At the LAK on r2SCAN geometries level, an O atom (bonded to 1 Ga and 3 Zn; 3.89 Å from the defect) at interstitial H (charge +1; as a hydroxyl; nearest metals Ga at 2.3 Å, Zn at 2.6 Å, Zn at 2.8 Å, Ga at 3.3 Å and In at 3.5 Å) in reduced-density amorphous InGaZnO4 (ρ = 5.24 g cm⁻³) (remark: such values missed their lab check; a learned potential made the glass) shows a ¹⁷O quadrupole coupling constant (C_Q) of -2.20 MHz.